Simulation summary

Ti–Hf pair (neutral atoms, isolated), lowest-lying state found, central collision (b = 0), energy in the centre-of-mass frame by scalar-relativistic CCSD(T) (remark: not checked against measurements; lacks spin-orbit coupling, which matters here; less sure, as one determinant describes the pair poorly) -> r_min(E = 1 eV) 1.776 Å, r_min(E = 3 eV) 1.673 Å
wurtzite ZnO in P63mc, Ag on Zn's site next to N on O's site, charge +3, spin 1/2, about Cs symmetry, nucleus: Ag with 2 O at 2.00 Å and 1 N at 2.04 Å, part of the defect, 2.04 Å from the atom with the most spin by DFT-HSE06 -> net spin within the atom's Voronoi cell -0.106 electrons, local p-channel spin population (PAW-sphere projection) 0.001 electrons, integrated d spin density inside the atomic PAW sphere -0.104 electrons, f-projected spin magnetization within the atom's PAW sphere 0.001 electrons
surface reaction HCHO(ads) → HCO(ads) + H(ads) on Ru(0001) precovered with 1.9 ethylcyclopentadienyl groups per nm², lateral cell area: 1.59 nm² by harmonic transition-state theory on RPBE//rev-vdW-DF2 (remark: an adsorbed state may be short-lived) -> log10 of the reverse rate constant in s⁻¹ at 300 °C, per site at unit coverages 9.9
gas-phase dissociation TiCl3(dmp) → TiCl2(dmp) + Cl, dmp: 3-dimethylaminopropyl by B2GP-PLYP-D3(BJ)//ωB97X-D3(BJ) (remark: not checked against measurements) -> dissociation energy at 0 K 3.77 eV
elementary step AlH(CH₃)₂Cl* + * → AlH(CH₃)Cl* + CH₃* on Al-terminated NiAl(100) by RPBE//rev-vdW-DF2 (remark: this method puts whole depositions too far uphill; a bond is so stretched that an adsorbate may be little more than its pieces) -> ΔE_rxn (species adsorbed separately) -0.70 eV
CH₂CH(O)CCH + O → CHCCH(CH)O + OH reaction with all species adsorbed on Rh(100) by rev-vdW-DF2 (remark: not checked against measurements) -> ΔE_rxn (species adsorbed separately) -0.05 eV
tetragonal Zn₂SnO₄ in P4₁22, tetragonal, Ta_Zn, substitutional site 4a, coordination number 6 with O ligands, mean bond length at the site 2.13 Å by DFT-r2SCAN -> Ta–O nearest-neighbour bond length for charge +3 1.91 Å, magnitude of the Ta displacement from its lattice site for defect charge +3 0.07 Å, Ta–O nearest-neighbour bond length for charge +2 2.00 Å, magnitude of the Ta displacement from its lattice site for defect charge +2 0.01 Å
α-quartz SiO₂ in P3₂21, trigonal, C_O-Va_O complex, total magnetic moment 0 μB for q = +2 and 1 μB for q = +1 by DFT-r2SCAN (remark: an unsure charge correction; such values missed their lab check) -> emission bandwidth at 0 K for electron capture by a center of charge +2 0.64 eV
adsorbed HCOO on Ir(111) with preadsorbed CO at 3.9 per nm², lateral cell area: 1.03 nm² by optB88-vdW//rev-vdW-DF2 (remark: the same calculation in rev-vdW-DF2 missed its lab check on clean surfaces) -> E_f [H₂O(g)/CH₄(g)/H₂(g) reference] 1.12 eV, ΔE_ads relative to the clean surface (positive = weaker adsorption) 0.12 eV
a Ge dangling bond (backed by two Ge and one Si) near the interface of SiO2 on relaxed Si0.25Ge0.75(001), 0.5 Å into the Si0.25Ge0.75 from interface 2, total charge 0, reaction: Ge• + H2O → Ge-OH + H by r2SCAN+rVV10 (remark: one path at one site in one model; the released atom ends up bonded, not free; an end point may not be fully relaxed; more than one step, with one saddle converged; the path dips below its end; not checked against measurements) -> energy of the transition state relative to the final state 0.26 eV
cubic Ta in Im3̄m, cubic, Oᵢ-Va_Ta complex by DFT-r2SCAN (remark: not checked against measurements) -> defect formation energy relative to the lowest-energy O site 2.21 eV
tetragonal Nb₄N₃ in I4/mmm, tetragonal, Ge solute, rich limits from the elemental reference phases or the onset of spontaneous vacancy formation, neglecting secondary compound phases by optB86b-vdW on r2SCAN geometries (remark: not checked against measurements; this route is in doubt) -> Nb-rich equilibrium activation enthalpy of interstitial diffusion, with its most stable site as the zero of energy 4.41 eV, N-rich equilibrium activation enthalpy of interstitial diffusion, with its most stable site as the zero of energy 6.42 eV
gaseous Ru(Me-amd)2(CO)2, name: dicarbonylbis(N,N'-dimethylacetamidinato)ruthenium by G0W0@ωB97X-D3(BJ)//ωB97X-D3(BJ) (remark: not checked against measurements) -> ionisation energy of occupied level 25, counted from the highest, degenerate levels grouped 26.2 eV, ionisation energy of occupied level 26, counted from the highest, degenerate levels grouped 28.8 eV, ionisation energy of occupied level 27, counted from the highest, degenerate levels grouped 33.8 eV
clean (100) surface of copper, C atom (in C6H5CoO; bonded to H, 2 C and Co; one of 5 alike) of the adsorbed product of the step CoCp(CO)2 → Co(C5H5)(CO)* + CO*, areal coverage of 0.99 per square nanometer by RPBE ΔSCF on r2SCAN+rVV10 geometries (remark: its lab check passed, but had no case like this; the product may have lower forms) -> EB(C 1s) (EF = 0, calibrated to one experimental line) 284.64 eV
amorphous In-Zn oxide (In:Zn = 1:3), In atom (neighbours O at 2.15, 2.17, 2.17, 2.18, 2.26 and 2.37 Å; nearest metal Zn at 2.96 Å; 7.48 Å from the defect) at an O vacancy holding one H (charge 0; as H on metal; the missing O was bonded to 2 In and 2 Zn; nearest metals In at 2.0 Å, Zn at 2.1 Å, Zn at 2.3 Å, In at 2.6 Å and Zn at 2.7 Å) by LAK on r2SCAN geometries (remark: not checked against measurements; a learned potential made the glass; it may ionize in a larger cell; the isotropic part lacks core polarization; this form is never the stable one in HSE06) -> isotropic part of the ¹¹⁵In hyperfine tensor 65.2 MHz, ¹¹⁵In hyperfine interaction along the principal axis of weakest coupling 64.9 MHz, principal hyperfine parameter Aii of ¹¹⁵In (second largest in magnitude) 65.2 MHz, ¹¹⁵In HFCC (largest-magnitude principal component) 65.5 MHz
GaN(0001), with three F for every four top Ga atoms, top Ga atom (originally bonded to 3 N and 3 F) carrying 1 Br (the surface has 1 F fewer), 1.40 nm² cell by r2SCAN+rVV10 (remark: the polar slab has an unscreened field) -> atoms-in-molecules (AIM) Bader charge of Ga 1.82 e, outward atomic displacement of Ga -0.06 Å, smallest bond length linking the gallium atom to the surface 1.93 Å, number of unbroken bonds between the Ga atom and the surface 5
amorphous 1:4:1 indium-gallium-zinc oxide, O atom (bonded to 1 In, 1 Ga and 2 Zn; 3.53 Å from the defect) at interstitial H (charge -1; as a hydroxyl; nearest metals Ga at 2.4 Å, Zn at 2.4 Å, Ga at 2.5 Å, Ga at 2.5 Å and In at 2.8 Å) by HSE06 on r2SCAN geometries (remark: such values missed their lab check; a learned potential made the glass; metals trap two of the electrons, and in HSE06 such forms are almost never as stable as charge +1) -> ¹⁷O quadrupole coupling constant (C_Q) 4.18 MHz
amorphous Al2O3 with 7.2 OH per nm², reaction O-H* + TiCl4 → O-TiCl3* + HCl (first ligand exchange), 1.11 nm² cell by rev-vdW-DF2//r2SCAN+rVV10 (remark: not checked against measurements; one patch of a glass that a learned potential made; other bonds change too) -> energy change on going from the separated reactants to the separated products -0.82 eV, product-complex energy relative to the separated reactants (products adsorbed, not yet desorbed) -1.04 eV, desorption energy of the gas-phase product 0.22 eV
amorphous 2:1:3 indium-gallium-zinc oxide, O atom (neighbours Zn at 1.96 Å (which has 4 O), In at 2.17 Å (6 O), In at 2.20 Å (6 O), In at 2.22 Å (6 O)), quenched structure 1, no defects, broadening of 1 eV, energy axis shifted so the ZnO peak matches experiment by r2SCAN with half a core hole (remark: not checked against measurements; a learned potential made the glass) -> peak absorption cross section at the oxygen K edge (1st peak out of 3) 1.28 Mb, peak absorption cross section at the oxygen K edge (2nd peak out of 3) 1.01 Mb, O K-edge XANES intensity at the top of peak 3 of 3 (as a cross section) 0.43 Mb
heavily doped ZnTe (F-43m) with 1.56% substitution of Zn by In ([In] = 2.8×10²⁰ cm⁻³), periodic dopant array, charge state q = 0, cell fixed to the undoped r2SCAN+rVV10 lattice, no SOC by LAK on r2SCAN geometries (remark: not checked against measurements) -> mean energy of the minority-spin In s level in the conduction band (above the valence band edge) 2.42 eV, bottom of the minority-spin In s level in the conduction band (above the valence band edge) 2.31 eV, top of the minority-spin In s level in the conduction band (above the valence band edge) 2.48 eV, filling of the minority-spin In s level in the conduction band 0.0 %, share on In of the minority-spin In s level in the conduction band 33 %
cubic In₂O₃, Os_In, In site with O coordination number 6 and average bond distance 2.18 Å, supercell moment 2 μB for charge +3, 3 μB for charge +2, metastable atomic arrangement for charge +3 by HISS (remark: the host itself traps this carrier about as well; this method missed its lab check) -> (+3/+2) CTL above the VBM 0.47 eV, (+3/+2) CTL below the CBM 3.07 eV
an O vacancy in amorphous In-Si-Zn oxide (In:Si:Zn = 3:1:2) by DD-PBE0 (remark: a learned potential made the glass; not checked against measurements) -> standard deviation over sites of the lowest single-hop vacancy migration barrier, charge +2 0.38 eV
4H-SiC, Cl_C-Fᵢ complex, 4H polytype, charge +1, spin 1/2, on the hexagonal site of C, about C1 symmetry, nucleus: Si with 3 C at 1.83 to 1.84 Å, 1 Cl at 2.55 Å and 1 Si at 2.63 Å, with the most spin by PBEsol on HSE06 geometries -> net spin within the atom's Voronoi cell 0.237 electrons
rocksalt MgO, Fe_Mg, charge +2, spin 2, about D4h symmetry, nucleus: O with 1 Fe at 2.09 Å and 5 Mg at 2.11 to 2.16 Å, 2.09 Å from the atom with the most spin, mean of 2 alike by PBEsol on HSE06 geometries -> ¹⁷O isotropic hyperfine coupling constant -13.5 MHz, ¹⁷O anisotropic HFCC A_aniso (A∥ = A_iso + 2A_aniso) -4.14 MHz, ¹⁷O quadrupole coupling constant -1.77 MHz, net spin within the atom's Voronoi cell 0.160 electrons
Si2CN4 in Aea2, Co on Si's site by DFT-r2SCAN -> Co–N nearest-neighbour bond length for charge 0 1.83 Å, magnitude of the Co displacement from its lattice site for defect charge 0 0.09 Å, Co–N nearest-neighbour bond length for charge -1 1.85 Å, magnitude of the Co displacement from its lattice site for defect charge -1 0.15 Å, Co–N nearest-neighbour bond length for charge -2 1.90 Å, magnitude of the Co displacement from its lattice site for defect charge -2 0.21 Å
hexagonal Co in P6₃/mmc, hexagonal, one phosphorus atom captured by a single vacancy, FM state, P 12-fold coordinated to Co by PBEsol on rescaled RPBE geometries (remark: not checked against measurements) -> interstitial P–vacancy binding energy without zero-point correction (positive = attractive) 5.19 eV, E_bind of the P interstitial to the vacancy (positive if bound, ZPVE calculated with RPBE) 5.23 eV
Ge–Si bond oxidation by aqueous H₂O₂/NH₃ in the GeH(SiH₃)(OH)-SiH₃ cluster model of SiGe, 1 mol dm⁻³ preassociated etchant, 3 further water molecules treated explicitly, oxidation in more than one elementary step by LC-ωPBE-D3(BJ)/SMD//B3LYP-D4 (remark: this method missed its lab check; the change with temperature is unreliable; ωB97M-V's barriers for Ge and SiGe are far above those from measured etch rates) -> lg(k/s⁻¹) per bond from Eyring theory at 80 °C and c(preassociated etchant) = 1 mol/L -3.2
encounter complex in the gas-phase protolytic reaction of Ta(CH₃)₃(NH₂)Cl with NH₃ yielding Ta(CH₃)₃(NH₂)₂ and HCl, total electron spin 0 by ωB97M-V//ωB97X-D3(BJ) (remark: not checked against measurements) -> relative enthalpy at 298 K (vs. separated reactants) -55.8 kJ/mol
amorphous In-Ga-Zn oxide (In:Ga:Zn = 1:3:6), O atom (neighbours Ga at 1.89 Å (which has 4 O), Zn at 1.93 Å (4 O), In at 2.07 Å (6 O)), defect-free, quenched sample 5, 1 eV broadening, energy scale calibrated to ZnO's measured peak by r2SCAN with a full core hole (remark: such values missed their lab check; a learned potential made the glass) -> E_onset (O K-edge, σ = 0.25 Mb) 532.02 eV, E_centroid (O K-edge XAS, 528–548 eV) 538.64 eV, oxygen K-edge absorption peak energy (1st of 4 peaks) 533.7 eV, O K-edge NEXAFS peak energy (2nd peak out of 4) 535.8 eV, photon energy at the 3rd of 4 O K-edge absorption maxima 538.2 eV, O K-edge XAS peak position (4th of 4 peaks) 541.3 eV
the reaction H2O* → OH* + H* on Mo(110) precovered with 1.8 CH2CHCHCH2 per nm², 1.12 nm² cell by r2SCAN+rVV10//rev-vdW-DF2 (remark: the same calculation in rev-vdW-DF2 missed its lab check on clean surfaces' barriers; the layer has a lower arrangement that the search missed; any barrier to entering the layer is left out) -> apparent activation energy relative to the gas-phase reactant -0.38 eV
Al(CH3)2Cl adsorbed on Al-terminated γ-TiAl(110) precovered with 8.8 CH3 per nm², lateral cell area: 1.37 nm² by rev-vdW-DF2 (remark: the surface itself rearranges; the layer rearranges into a lower form than its reference; an adsorbed state may be short-lived; the layer has a lower arrangement that the search missed; the search may have missed a lower arrangement of the layer; may include a further rebuilding of the surface; the layer is metastable) -> minimum Al-Al bond length between adsorbate and surface 3.01 Å, smallest bond length between Al of the adsorbate and Ti of the surface 3.04 Å, smallest bond length between Cl of the adsorbate and Al of the surface 2.35 Å, longest Al-C bond length in the adsorbate 2.01 Å, intra-adsorbate Al–Cl bond length 2.38 Å
reaction Ti(N(CH3)2)2Cl2* + SiH3* → Ti(N(CH3)2)2Cl* + SiH3Cl* on Si-terminated C49-TiSi2(021) (axes a < c < b) by rev-vdW-DF2 (remark: this method puts whole depositions too far uphill) -> ΔE_rxn (species adsorbed separately) 0.90 eV